* Hf₂CN₄ in P3̄m1: MACE-MPA-0 (machine-learned potential) lowest zone-center optical phonon frequency (negative if imaginary) 106.1 cm⁻¹
* Cu₂AuAg₆Sn₃ in C2/m: PET-OMAD-S (machine-learned potential) volume per atom 17.3 Å^3/atom